Simulation summary

Q: What does RPBE//r²SCAN+rVV10 give for the reaction Sc* + 3 F* + pyridine(g) → Sc vacancy + ScF3(py)(g) (py = pyridine) at a top Sc atom (originally bonded to 6 F) on ScF3(100) at its sixfold site (1.62 nm² cell) (remark: not checked against measurements; includes a rearrangement of the surface; the vacancy's form may be peculiar to r2SCAN+rVV10)?
A: The overall reaction energy, normalised to the number of atoms removed is 2.95 eV.

Q: What does TASK on r²SCAN geometries give for cubic BN (F-43m) doped with Ge on 3.12% of the B sites (2.7×10²¹ cm⁻³) (regularly spaced neutral dopants, constrained to the pristine r2SCAN cell, no SO coupling) (remark: not checked against measurements)?
A: The Fermi level relative to the conduction band minimum in the rigid-band model of the undoped host with the same number of electrons is 0.785 eV and the N(EF) of the undoped host with rigid bands filled to the same electron concentration is 5.5e+21 per eV per cm³.

Task: estimate the r²SCAN+rVV10 result for the band of the bend of OH bonded to Al and Hf (mixed with the Al-C stretch of CH3 bonded to Al and Hf; the lower in wavenumber of 2 such; one mode per cell) at the reacting site after the step O-H* + AlMe3 → O-AlMe2* + CH4 on hydroxylated m-HfO2(-111) with 2.3 terminal and 2.3 bridging OH groups per nm² (1.3 nm² per periodic cell) (remark: not checked against measurements; the product may have lower forms).
Answer: infrared intensity I⊥ (per cell, field perpendicular to the surface plane) 2.6 km/mol

Task: estimate the r²SCAN-D4//ωB97X-D3(BJ) result for the gas-phase reaction MoH2Cp2 + Si(NH2)4 → MoH(NHSi(NH2)3)Cp2 + H2 (second reactant: a molecular model of an amino group; surface modeled: silicon nitride) (remark: not checked against measurements).
Answer: activation enthalpy ΔH‡ at 298 K for the singlet pathway from isolated reactants 266.3 kJ/mol

Task: estimate the DFT-PBEsol result for a kink in the step along [011] on the (100) surface of Al (space group Fm-3m) (9-fold coordinated Al site (neighbors within 3.41 Å) on vicinal (11 -2 1) with 10.4 Å wide terraces and a kink–kink distance of 8.5 Å, no reconstruction).
Answer: displacement u⊥ from the bulk lattice site (normal to the vicinal plane, positive outwards) 0.12 Å and average change from bulk in the lengths of bonds to neighboring atoms 1.0 %

Q: What does DFT-HSE06 give for the Ca_Ga-Hf_Ga associate in β-Ga2O3 (space group C2/m) (charge +1, spin 1/2, on the Ga site with 6 O at a mean 2.00 Å and the Ga site with 6 O at a mean 2.00 Å, about C1 symmetry, nucleus: Ga with 6 O at 1.94 to 2.08 Å, 4.35 Å from the atom with the most spin) (remark: the isotropic part lacks core polarization)?
A: The gallium-69 contact hyperfine constant is -9.55 MHz and the dipolar hyperfine coupling T(⁶⁹Ga) (A∥ = A_iso + 2T) is 0.79 MHz.

Q: What does DFT-PBEsol give for the band of the skeletal bend at C bonded to O and Ru (mixed with the skeletal bend at Ru bonded to seven C and O; skeletal bend at CH bonded to two C and Ru; the highest in wavenumber of 3 such; 2 modes per cell) at the reacting site after the step O-H* + RuCpEt(CO)2 → O-Ru(C5H5)(CO)2* + C2H6 on α-cristobalite SiO2(101) surface with 4.9 single silanol groups per nm² (1.6 nm² per periodic cell) (remark: such values missed their lab check in r2SCAN+rVV10; the product may have lower forms)?
A: The ω_harm (intensity-weighted mean) is 570 1/cm.

Q: What does rev-vdW-DF2 give for a single Na adatom on bare β-Mo2N(001) (remark: the same calculation in r2SCAN+rVV10 missed its lab check on metal adatoms)?
A: The adatom binding energy relative to the free atom (negative = bound) is -1.618 eV.

Q: What does r²SCAN ΔSCF give for Ca on Al's site next to Si on Al's site in wurtzite AlN (space group P63mc) (charge 0, atom: Ca with 5 N at 2.18 to 2.95 Å, part of the defect) (remark: such values missed their lab check, which had only other elements)?
A: The Ca 2p core-level binding energy shift relative to substitutional Ca on the Al site in charge state -1 is 0.60 eV, the initial-state contribution to the Ca 2p core-level shift relative to substitutional Ca on the Al site in charge state -1 is 0.59 eV and the final-state contribution to the Ca 2p core-level shift relative to Ca on the Al site in charge state -1 is 0.01 eV.

Task: estimate the rev-vdW-DF2 result for SiHCl3* → SiCl3* + H* on Br-precovered, Si-terminated tetragonal MoSi2(112) (6.5 Br/nm²) (slab cell with a surface area of 1.24 nm²) (remark: this method missed its lab check on clean surfaces' barriers; the surface itself rearranges; the layer rearranges into a lower form than its reference; the layer has a lower arrangement that the search missed; counts from the reactant's rearranged layer; the top may be too high, as its layer is in a higher form than the reactant's).
Answer: Ea from the adsorbed reactant 1.57 eV

Task: estimate the rev-vdW-DF2 result for interstitial chlorine just below the aluminum-terminated (100) surface of NiAl (1.5 Cl/nm², most stable site at a depth of 2.15–4.3 Å) (remark: this method missed its lab check on pure metals; the clean slab may be magnetic; a host atom moved far off its site; metastable, as a structure with a displaced host atom lies over 1 eV lower).
Answer: absorption energy E_abs of Cl referenced to HCl(g) − 1/2 H2(g) (negative when exothermic) 5.10 eV

Q: What does transition-state theory on RPBE//r²SCAN+rVV10 give for the reaction SiH3CH3(g) → SiH2CH3* + H* (dissociative adsorption; SiH2CH3 goes to the Ge atom and H to the Si atom) at the two atoms of one dimer (bare Si and bare Ge) on clean Si0.5Ge0.5(001)-2×1, strained to the lattice of Si (−2.0%) (2.36 nm² cell) (remark: r2SCAN+rVV10 missed its lab check on barriers; one random arrangement of the alloy)?
A: The log₁₀ of the rate of crossing the barrier from the gas, per free site, in s⁻¹, at p = 1 Torr and T = 400 °C is -1.5, the log₁₀ of the rate of crossing the barrier from the gas, per free site, in s⁻¹, at p = 1 Torr and T = 600 °C is -0.6, the log₁₀ of the rate of crossing the barrier from the gas, per free site, in s⁻¹, at p = 1 Torr and T = 800 °C is 0.0 and the log₁₀ of the rate of crossing the barrier from the gas, per free site, in s⁻¹, at p = 1 Torr and T = 1000 °C is 0.5.

Q: What does DD-PBE0 on HSE06 geometries give for the Al_Hf-Ti_Hf associate in HfZrO4 (space group Pc) (polar orthorhombic phase, Hf and Zr in alternate (001) planes, charge 0, spin 1/2, about C1 symmetry, nucleus: Al with 6 O at 1.87 to 2.02 Å, part of the defect, 1.87 Å from the atom with the most spin) (remark: a lower, rearranged state exists; the isotropic part lacks core polarization)?
A: The ²⁷Al Fermi contact coupling A_iso is -30.0 MHz and the axial part b of the aluminum-27 hyperfine interaction (A∥ = A_iso + 2b) is 1.21 MHz.

Task: estimate the r²SCAN+rVV10//rev-vdW-DF2 result for SiH2I2 adsorbed on Si-terminated IrSi(011) (axes b < a < c) precovered with 2.5 CH2CHCH2 per nm² (slab cell with a surface area of 1.57 nm²) (remark: the same calculation in rev-vdW-DF2 missed its lab check on clean surfaces; it may split as it lands).
Answer: chemisorption or physisorption energy (negative if bound) -0.49 eV

Q: What does DFT-r2SCAN give for the C_B-S_N associate in c-BN (minimum-energy configuration at every charge state) (remark: not checked against measurements)?
A: The lowest eigenvalue of the elastic dipole tensor in charge state +1, with the Fermi level at the VBM (positive for lattice expansion) is 19.4 eV, the middle principal elastic dipole moment at charge +1, Fermi level at VBM (sign convention: positive expands the crystal) is 19.4 eV and the largest principal elastic dipole component, q = +1, Fermi level referenced to and set at the VBM (positive sign for lattice dilation) is 31.7 eV.

Task: estimate the transition-state theory on ωB97M-V//r²SCAN+rVV10 result for the reaction O-H* + (O)2BCl* → (O)3B* + HCl (later ligand exchange; following O-H* + BCl3 → O-BCl2* + HCl and then O-H* + O-BCl2* → (O)2BCl* + HCl; the grafted B is bonded to two O and one OH of the surface) on hydroxylated α-Al2O3(0001) surface (15.3 bridging OH nm⁻²) (in-plane supercell area 1.37 nm²) (remark: r2SCAN+rVV10 missed its lab check on barriers; the products lie above the transition state).
Answer: log10 of k in 1/s for the activated step at a temperature of 100 °C 10.0, log10 of k in 1/s for the activated step at a temperature of 200 °C 10.6, log10 of k in 1/s for the activated step at a temperature of 300 °C 11.0 and log10 of k in 1/s for the activated step at a temperature of 400 °C 11.3